DFT results

F on C's site next to interstitial F in 4H-SiC in P63mc (4H polytype, charge +1, spin 1/2, on the quasi-cubic site of C, about C1 symmetry, nucleus: Si with 1 F at 1.82 Å and 3 C at 1.83 to 1.86 Å, with the most spin) was studied in HSE (remark: probably depends on the cell's size), where its net spin on the atom (in its Voronoi cell) equals 0.127 electrons, its net s spin on the atom (in its PAW sphere) equals 0.005 electrons, its net p spin on the atom (in its PAW sphere) equals 0.053 electrons and its net d spin on the atom (in its PAW sphere) equals 0.003 electrons.

Within HSE, a missing Ti atom (VTi) in antiferrodistortive STO (charge -1, spin 1/2, about C1 symmetry, nucleus: Sr with 12 O at 2.50 to 2.94 Å, 2.5 Å from the atom with the most spin) (remark: this charge is never the stable one; the state is in doubt; some of the distortion may be the host's own) is found to have a net spin on the atom (in its Voronoi cell) of 0.000 electrons, a net s spin on the atom (in its PAW sphere) of -0.001 electrons and a net d spin on the atom (in its PAW sphere) of -0.001 electrons.

Within PBEsol on HSE06 geometries, the N-Zn pair (NSi–ZnSi) in c-silicon (charge 0, spin 1/2, about Cs symmetry, nucleus: Si with 3 Si at 2.32 to 2.36 Å and 1 Zn at 2.48 Å, with the most spin, mean of 2 alike) is found to have a net spin on the atom (in its Voronoi cell) of 0.109 electrons.

Within HSE, a Sn dopant on a Si site (SnSi) in β-silicon nitride (charge -1, spin 1/2, about Cs symmetry, nucleus: Si with 4 N at 1.71 to 1.73 Å, 5.88 Å from the atom with the most spin, mean of 2 alike) (remark: this charge is never the stable one) is found to have a net spin on the atom (in its Voronoi cell) of 0.002 electrons, a net s spin on the atom (in its PAW sphere) of 0.001 electrons and a net p spin on the atom (in its PAW sphere) of 0.001 electrons.

Within r²SCAN on HSE06 geometries, a Mg dopant on a Sn site (MgSn) in rutile stannic oxide (charge +1, spin 3/2, about Cs symmetry, nucleus: Sn with 6 O at 2.02 to 2.20 Å, 2.2 Å from the atom with the most spin, mean of 2 alike) (remark: a lower, rearranged state exists; the ground state is unsure) is found to have a net spin on the atom (in its Voronoi cell) of -0.008 electrons.

Within HSE, the In-vacancy pair (InHf–VO) in m-hafnia (charge -2, spin 1/2, on the O site with 3 Hf at a mean 2.08 Å, about C1 symmetry, nucleus: Hf with 7 O at 2.05 to 2.23 Å, 3.42 Å from the atom with the most spin) is found to have a net spin on the atom (in its Voronoi cell) of 0.013 electrons, a net s spin on the atom (in its PAW sphere) of 0.001 electrons and a net d spin on the atom (in its PAW sphere) of 0.012 electrons.

Within DD-PBE0 on HSE06 geometries, the vacancy-H pair (v_Ga–H_i) in zincblende gallium(III) arsenide (charge -1, spin 1/2, about Cs symmetry, nucleus: Ga with 4 As at 2.43 to 2.47 Å, 2.43 Å from the atom with the most spin, mean of 2 alike) (remark: probably depends on the cell's size) is found to have a net spin on the atom (in its Voronoi cell) of 0.006 electrons.

Au on Si's site in α-quartz SiO2 in P3221 (charge 0, spin 1/2, about C1 symmetry, nucleus: Si with 4 O at 1.60 to 1.65 Å, 4.81 Å from the atom with the most spin) was studied in PBEsol on HSE06 geometries, where its net spin on the atom (in its Voronoi cell) equals 0.001 electrons.

B on Si's site in HfSiO4 in I41/amd (charge +1, spin 1, about C2v symmetry, nucleus: Hf with 8 O at 2.05 to 2.32 Å, 2.32 Å from the atom with the most spin, mean of 2 alike) was studied in r²SCAN on HSE06 geometries (remark: a lower, rearranged state exists), where its net spin on the atom (in its Voronoi cell) equals -0.008 electrons.

Within HSE, a Ge interstitial (Ge_i) in zincblende SiGe in F-43m, No. 216 (an ordered alloy, charge +1, spin 1/2, about Cs symmetry, nucleus: Si with 4 Ge at 2.40 to 2.41 Å, 4.62 Å from the atom with the most spin) (remark: this charge is never the stable one) is found to have a net spin on the atom (in its Voronoi cell) of 0.034 electrons, a net s spin on the atom (in its PAW sphere) of 0.008 electrons and a net p spin on the atom (in its PAW sphere) of 0.011 electrons.